DFT results

NiMn2O4 (Imma) | r2SCAN+U | electron effective mass along b 0.85 m₀ | effective mass of electrons along the crystallographic a axis 0.85 m₀ | electron mass parallel to the c-axis 1.4 m₀
CaNb2O3(PO4)2 (C2/c) | DFT-r2SCAN | electron effective mass at 2° from the c axis 0.67 m₀ | effective electron mass at 2° to the a* axis 30 m₀ | electron effective mass along b 31 m₀
KNdPdO3 (C2/m) | DFT-r2SCAN | electron effective mass along b 0.18 m₀ | electron effective mass along a direction 4° from [100] 12 m₀ | effective electron mass at 4° to the ab-plane normal 42 m₀
triclinic C$_{16}$H$_{8}$Cl$_{2}$N$_{2}$O$_{2}$S$_{2}$ (P-1) | r2SCAN+rVV10 | electron effective mass along a direction 3° from [100] 1.2 m₀ | conduction-band effective mass 5° off the ac-plane normal 2.3 m₀ | effective electron mass at 3° to the ab-plane normal 22 m₀